Crystal, Symmetry, Theory, Result
Ba4PuRu3O12, R-3m, r2SCAN+U, Ru–O nearest-neighbor distance 1.96 angstrom; Pu–O nearest-neighbor distance 2.18 angstrom; Ba–O nearest-neighbor distance 2.80 angstrom
MgI2, R-3m, r2SCAN+rVV10, Mg–I nearest-neighbor distance 2.92 angstrom
K3HoOs2O9, P-3m1, r2SCAN meta-GGA, Os–O nearest-neighbor distance 1.87 angstrom; Ho–O nearest-neighbor distance 2.20 angstrom; K–O nearest-neighbor distance 2.79 angstrom
CoPtCu, P4/nmm, r2SCAN meta-GGA, nearest-neighbour spacing d(Co–Co) 2.47 angstrom; nearest-neighbour spacing d(Cu–Cu) 2.50 angstrom; Co–Pt nearest-neighbor distance 2.62 angstrom
RbTl2In3Cl6, C2/m, r2SCAN+rVV10, In–Cl nearest-neighbor distance 3.14 angstrom; Tl–Cl nearest-neighbor distance 3.16 angstrom; Rb–Cl nearest-neighbor distance 3.21 angstrom
La2PdCu4Ge3, P-4m2, r2SCAN meta-GGA, Cu–Ge nearest-neighbor distance 2.40 angstrom; Pd–Cu nearest-neighbor distance 2.50 angstrom; La–Ge nearest-neighbor distance 3.24 angstrom
Zr2FeP, Amm2, r2SCAN meta-GGA, Fe–P nearest-neighbor distance 2.42 angstrom; Zr–Fe nearest-neighbor distance 2.69 angstrom; Zr–P nearest-neighbor distance 2.71 angstrom
KAuI2Br2, P2_1/c, r2SCAN+rVV10, Au–Br nearest-neighbor distance 2.46 angstrom; Au–I nearest-neighbor distance 2.66 angstrom; K–Br nearest-neighbor distance 3.42 angstrom
MnCu4Zn, C2/m, r2SCAN meta-GGA, nearest-neighbour spacing d(Cu–Cu) 2.54 angstrom; Cu–Zn nearest-neighbor distance 2.57 angstrom; Mn–Cu nearest-neighbor distance 2.58 angstrom
HfZr2Ni4Bi2Sb2, I-42m, r2SCAN meta-GGA, Ni–Sb nearest-neighbor distance 2.58 angstrom; Zr–Ni nearest-neighbor distance 2.59 angstrom; Hf–Ni nearest-neighbor distance 2.61 angstrom; Ni–Bi nearest-neighbor distance 2.70 angstrom
Nb2CoIr5, Amm2, r2SCAN meta-GGA, nearest-neighbour spacing d(Ir–Ir) 2.67 angstrom; Co–Ir nearest-neighbor distance 2.69 angstrom; Nb–Ir nearest-neighbor distance 2.70 angstrom
V2Ir2Pd, P4/mbm, r2SCAN meta-GGA, V–Ir nearest-neighbor distance 2.48 angstrom; nearest-neighbour spacing d(Pd–Pd) 2.79 angstrom
YZrTaN3, P2_1/m, r2SCAN meta-GGA, Ta–N nearest-neighbor distance 2.15 angstrom; Zr–N nearest-neighbor distance 2.24 angstrom; Y–N nearest-neighbor distance 2.38 angstrom
BiPS4, P2_1/c, r2SCAN+rVV10, P–S nearest-neighbor distance 2.02 angstrom; Bi–S nearest-neighbor distance 2.75 angstrom
TbZn3As3, P6_3/mmc, r2SCAN meta-GGA, Zn–As nearest-neighbor distance 2.37 angstrom; Tb–As nearest-neighbor distance 2.93 angstrom
La4Ag3Si, P4/mmm, r2SCAN meta-GGA, La–Si nearest-neighbor distance 3.16 angstrom; La–Ag nearest-neighbor distance 3.27 angstrom